First-principles data

At the r2SCAN-D4//ωB97X-D3(BJ) level, the gas-phase oxidative addition MoI4 + HCl → MoHClI4 (remark: the same calculation in ωB97M-V missed its lab check on transition metals' reaction enthalpies) shows a ΔH_rxn at 298 K of 79.3 kJ/mol.